monoclinic hafnium oxide (P2₁/c, #14), substitutional Mn impurity at the Hf site (Mn_{Hf}), net spin 3 μB at charge 0 and 4 μB at charge -1 by DD-r2SCAN -> mass-weighted displacement ΔQ between the charge states (0/-1) 2.55 amu^½ Å, largest displacement of an atom between the charge states (0/-1) 0.24 Å
c-silicon, C substitutional next to H at an interstitial site (C_{Si}–Hᵢ), net spin 0 μB at charge +1 and 1 μB at charge 0 by DD-r2SCAN -> mass-weighted displacement ΔQ between the charge states (+1/0) 0.98 amu^½ Å, largest displacement of an atom between the charge states (+1/0) 0.11 Å
4H-silicon carbide, W at an interstitial site (Wᵢ), net spin 0 μB at charge +2 and 1 μB at charge +1 by HISS -> mass-weighted displacement ΔQ between the charge states (+2/+1) 2.29 amu^½ Å, largest displacement of an atom between the charge states (+2/+1) 0.25 Å
α-quartz SiO2 (P3221), Be on Si's site, net spin 0 μB at charge 0 and 1 μB at charge -1 by r2SCAN meta-GGA (remark: the spin is unsure) -> mass-weighted displacement ΔQ between the charge states (0/-1) 9.02 amu^½ Å, largest displacement of an atom between the charge states (0/-1) 1.01 Å